Formula; System; Functional; Remark; Result
amorphous In-Zn oxide (In:Zn = 5:1); "In atom (bonded to 5 O; 3.40 Å from the defect) at interstitial H (charge -1; as H on metal; nearest metals In at 1.9 Å, In at 2.3 Å, Zn at 2.6 Å, Zn at 2.9 Å and In at 3.2 Å)"; HSE06 on r²SCAN geometries; "such values missed their lab check, which had only other elements; a learned potential made the glass; usually not the lowest form at this charge"; C_Q(¹¹⁵In) -213 MHz
Si(CH3)3(N(C(CH3)(NCH3))(CH3)) on Ir(111); -; rev-vdW-DF2; -; "shortest N-Ir distance (adsorbate N, surface Ir) 2.09 angstrom; shortest C-Ir distance (adsorbate C, surface Ir) 2.10 angstrom; longest C-N bond length in the adsorbate 1.55 angstrom; intra-adsorbate C–C bond length 1.52 angstrom; N–Si bond length in the adsorbate 1.88 angstrom; longest Si-C bond length in the adsorbate 1.89 angstrom"
the aqueous cleavage of the Si-O bond of SiF3-OSiH3 (a cluster model of SiO2) by water; 3 further explicit waters, in pure water, associative path; ωB97M-V/C-PCM//B3LYP-D4; this method missed its lab check; "ΔG‡(25 °C, largest rise from reactants or any earlier minimum) 34.5 kJ/mol; lg(k/s⁻¹) per bond from Eyring theory in pure H2O at 25 °C 6.7"
CHCHCHCHC* + O* → CCHCHCHC* + OH* step on the (0001) surface of Ru; -; RPBE//rev-vdW-DF2; -; activation energy relative to the separately adsorbed reactants 1.39 eV
tetragonal P42/nmc phase of ZrO2 in which silicon replaces 12.5% of the cations and fills consecutive cation planes normal to the polar phase's a axis one at a time; Zr28Si4O64 supercell, zero stress; r²SCAN+rVV10; "not checked against measurements; the tetragonal cell is distorted, and is tetragonal only on average"; average high-frequency dielectric constant ε_∞ 4.84
amorphous Al2O3 with 7.2 OH groups/nm²; "surface O atom (bonded to S of the adsorbate; 1.1 Å below the adsorbate-free surface's top heavy atom) beside reacted SF4 (split into F2OS (with O from the slab, with no bond to the surface), HF (with H from the slab, with no bond to the surface) and F (on Al)), θ = 0.90 nm⁻²"; PBEsol ΔSCF on r²SCAN+rVV10 geometries; "its lab check passed, but had no case like this; one small patch, and a learned potential made the glass; the surface is metastable, as it has a lower form; other products may be lower"; "binding energy E_b of the oxygen 1s level with respect to the vacuum level of the surface without adsorbates (calibrated to one measured line) 537.85 eV; O 1s core-level shift with respect to the substrate line 1.80 eV"
gas-phase electron-impact dissociative ionization e + TiF3Cl → TiF2Cl⁺ + F + 2e; -; B2GP-PLYP-D3(BJ)//ωB97X-D3(BJ); not checked against measurements; thermochemical threshold at 0 K 14.80 eV
Ge (Fd-3m) substitutionally doped with 1.4×10²¹ cm⁻³ As (3.12 at.%); neutral dopants arranged periodically, fixed undoped r2SCAN cell, without spin-orbit interaction, E_c evaluated at L; TASK on r²SCAN geometries; "the same calculation in HSE06 missed its lab check; the Fermi level is uncertain; the sampled k-points may miss some valleys"; "Fermi energy measured from the top of the valence band 1.283 eV; optical band gap widening 0.628 eV"
polar orthorhombic (Pca21) HfO2 with La on 6.25% of the cation sites, Y on 6.25% of the cation sites and compensating vacancies on 3.12% of the O sites; stress-free, one quasi-random Hf28La2Y2O62 cell, uniform polarization reversal through the tetragonal structure; DFT-r2SCAN; "not checked against measurements; includes an atom's hop to another site; the tetragonal structure is distorted"; "switching barrier E_b 29.3 meV per formula unit; relative energy of the reversed state (initial state = 0, dopants not redistributed) 3.3 meV per formula unit; spontaneous polarization P_s (half the switched charge along c) 36.7 μC/cm2"
aqueous [CrF2(OH)3(H2O)]²⁻; octahedral, quartet; B3LYP-D4/C-PCM with no outer waters; -; "d(O–H) of the most positively charged hydrogen 0.971 angstrom; zero-point energy 171.0 kJ/mol; number of atoms coordinated to Cr 6"
amorphous In-Ga-Zn-O (In:Ga:Zn = 2:2:1); "O atom (bonded to 1 In and 2 Ga; 3.80 Å from the defect) at interstitial H (charge -1; as a hydroxyl; nearest metals Ga at 2.3 Å, In at 2.7 Å, Ga at 2.9 Å, In at 2.9 Å and Ga at 2.9 Å)"; DFT-r2SCAN; "not checked against measurements; a learned potential made the glass; metals trap two of the electrons, and in HSE06 such forms are almost never as stable as charge +1; without the cell's charged background, about 0.2 eV higher per unit of positive charge; with the core hole its sign may differ"; "O 1s binding energy shift without final-state effects, relative to the O average in the defect-free film -0.06 eV; initial-state O 1s core-level binding energy shift relative to the same atom in the defect-free structure 0.08 eV"
a-SiOC (9 at.% C, H-free, Si42C10O64 supercell); reaction Si-O + HF → Si-F + H-O of one molecule with one Si-O bond, one site chosen for a low-lying TS, d(Si–O) = 1.67 Å, ∠Si–O–Si = 133°, 4 O on the attacked Si, 2 Si on the leaving O; transition-state theory on r²SCAN+rVV10; "not checked against measurements; the glass is a bond-switching model; no tunnelling or back reaction"; "log10 of the frequency factor in s⁻¹ at 25 °C, zero-point term included 13.0; common logarithm of the rate constant in s⁻¹ at T = 400 °C, given a molecule neighboring the bond 7.7; log10 of the reaction rate per bond in s⁻¹ at 400 °C, in equilibrium with the gas at 1 bar 5.0; log10 of the frequency factor in s⁻¹ at 400 °C, zero-point term included 12.3; common logarithm of the rate constant in s⁻¹ at T = 900 °C, given a molecule neighboring the bond 9.4; log10 of the reaction rate per bond in s⁻¹ at 900 °C, in equilibrium with the gas at 1 bar 5.3"
perovskite SrTiO3 with 2 Sr replaced by Ca in a supercell of 8 formula units; orthorhombic Pmm2, single special quasirandom structure, stress-free, pseudocubic axes a ≤ b ≤ c; PBEsol on r²SCAN+rVV10 geometries; not checked against measurements; "average titanium Born charge along a 7.11 e; average Ti Born charge Z* parallel to b 7.07 e; ⟨Z*_cc⟩ of Ti 6.60 e; average oxygen Born charge along a -3.21 e; average O Born charge Z* parallel to b -3.20 e; ⟨Z*_cc⟩ of O -3.06 e"
Mo(110)-(2×1) with 0.5 ML of O in threefold hollow sites; C atom (bonded to 3 H and Hf) of intact adsorbed HfCp2Me2, θ = 0.89 nm⁻²; r²SCAN ΔSCF on r²SCAN+rVV10 geometries; "not checked against measurements; at best metastable, as a reacted form is lower; the hole is probably overscreened in this small cell"; "core-level C 1s binding-energy shift (relative to C bonded to 3 H and Hf in gaseous HfCp2Me2, after adding the adsorbate-free surface's work function) 0.32 eV; final-state (screening) part of the C 1s shift (relative to C bonded to 3 H and Hf in gaseous HfCp2Me2, after adding the adsorbate-free surface's work function) -1.50 eV"
bare TiN(100); "reaction C4H12NSi* + H2O → C4H13NOSi + H* at a full inhibitor layer of bis(dimethylamino)dimethylsilane (bound by SiMe2(NMe2)2 → SiC4H12N* + C2H6N*; 1.1 per nm²), 1.78 nm² cell, gas at 10 Pa"; transition-state theory on rev-vdW-DF2//r²SCAN+rVV10; "r2SCAN+rVV10 missed its lab check on layers' densities and losses; from a constrained structure, not a true saddle; its electronic state is in doubt; with estimated vibrations"; "log10 of the net rate per site in s⁻¹ at 150 °C, ignoring competing reactions -18.2; log10 of the net rate per site in s⁻¹ at 250 °C, ignoring competing reactions -14.1; log10 of the net rate per site in s⁻¹ at 350 °C, ignoring competing reactions -11.3; log10 of the net rate per site in s⁻¹ at 450 °C, ignoring competing reactions -9.2"
insertion reaction Al(CH3)2Cl + SiCl2 → Al(SiCl3)(CH3)2 in the gas phase; -; r²SCAN-D4//ωB97X-D3(BJ); -; enthalpy of reaction at 298 K -86.1 kJ/mol
amorphous ZrSiO4; reaction Si-O + H2O → Si-OH + H-O of one molecule with one Si-O bond, at one 1.67 Å bond picked for a low transition state, with the attacked Si bonded to 4 O, and the leaving O to 1 Si and 2 Zr at angles of 98° and 105° to the bond; r²SCAN+rVV10; a learned potential made the glass; "calculated gamma-point energy gap of the simulation cell before exposure to the molecule 4.34 eV; calculated supercell band gap at Γ with the unreacted molecule nearby 4.20 eV; calculated HOMO–LUMO gap of the transition-state cell at Γ 4.18 eV; calculated Γ-point electronic gap of the cell in the reaction's final state 4.28 eV"
gas-phase dissociative ionization e⁻ + ZrCl3(NEt2) → ZrCl2(NEt2) + Cl⁺ + 2 e⁻; -; B2GP-PLYP-D3(BJ)//ωB97X-D3(BJ); not checked against measurements; thermochemical threshold at 0 K 17.99 eV
amorphous In-Ga-Zn oxide (In:Ga:Zn = 4:2:3); 96 O atoms, defect-free, quenched sample 4; HSE06 on r²SCAN geometries; "such values missed their lab check; a learned potential made the glass"; "average magnitude of the ¹⁷O quadrupole coupling constant C_Q over all O atoms 3.47 MHz; average absolute ¹⁷O NQCC (C_Q) across the 35 sites bonded to 3 metal cations 4.88 MHz; average absolute ¹⁷O NQCC (C_Q) across the 59 sites bonded to 4 metal cations 2.58 MHz"
vacancy-compensated layered hexagonal GaN (buckling fixed at zero, 6.25 cation% Zn, 2.08% of N sites vacant); σ = 0, single SQS configuration, Ga45Zn3N47; r²SCAN+rVV10; -; "crystal volume per cation-sublattice site 22.28 Å³; ratio of the c to the a lattice parameter 1.404"
regular In–O bond near the interface between amorphous InGaZn4O7 and amorphous HfO2 on top of it; 0.7 Å into the amorphous InGaZn4O7 from interface 2, total charge 0, reaction: In-O + H2 → In-H + H-O; HISS; "one path at one site in one model; not checked against measurements"; "forward reaction barrier 1.57 eV; back-reaction barrier, E_b,rev 1.59 eV; E_FS − E_IS -0.02 eV"
amorphous InGaZnO4; "O atom (bonded to 1 In and 3 Zn; 3.11 Å from the defect) at interstitial H (charge -1; as H on metal; nearest metals In at 1.9 Å, Ga at 2.0 Å, Zn at 2.6 Å, Ga at 3.1 Å and Zn at 3.4 Å)"; HSE06 on r²SCAN geometries; "such values missed their lab check; a learned potential made the glass; usually not the lowest form at this charge"; ¹⁷O QCC (C_Q) 3.34 MHz
Cl at the Σ5 (210)[001] symmetric tilt grain boundary in fcc Rh; substitutional at Rh site, 6.19 solute atoms/nm²; r²SCAN + Landauer transport; "this method missed its lab check on pure metals' clean boundaries; the solute changed the boundary's structure; the solute may have parted the grains; may not be converged"; "ΔRA relative to the clean boundary 1.58 fΩ m²; RA 1.89 fΩ m²; average probability of electron reflection 81.7 %; specific Landauer conductance (per unit area) 0.4322 ×10¹⁵ S/m²"
amorphous Si3N4 with 4.3 NH2 and 4.3 NH per nm²; etch step (*N)3Si(NH2) + HF(g) → (*N)2SiF(NH2) + *NH (HF breaking the Si-N back bond, with a neighbouring group of the surface as the proton's relay), at the Si that starts bonded to N at 1.73, N at 1.73, N at 1.79 and N at 1.79 Å, whose 1.79 Å bond breaks, 1.16 nm² cell; r²SCAN+rVV10; "its edge-sharing tetrahedra may be unusually reactive; one patch of a glass that a learned potential made; one site of one small amorphous model; the surface is metastable, as it has a lower form"; Δμ_z per cell (surface with adsorbed products − initial surface, z pointing out of the surface) 0.00 e Å